According to r2SCAN+rVV10, triclinic TeSe$_3$O (P1) has a calculated least direct gap of 1.54 eV and a calculated band gap with spin-orbit coupling of 1.45 eV.
At the HSE06 level, monoclinic ScZnF$_5$ (C2/c) shows a calculated least direct gap of 8.00 eV and a calculated band gap with spin-orbit coupling of 7.99 eV.